Calculated properties

La₃Co₂Al₃ (021) surface (Cmcm) | r²SCAN | work function Φ: 2.8 eV
ZrTi₂Ge (121) surface (P4₂/n) | r²SCAN+rVV10 | work function Φ: 4.1 eV
Nb₂Ni₅Te₆ (010) surface (P-1), treated as non-magnetic | r²SCAN+rVV10 | work function Φ: 4.6 eV
Ti3B2 (P4/mbm), (301) surface | PBEsol | work function Φ: 3.8 eV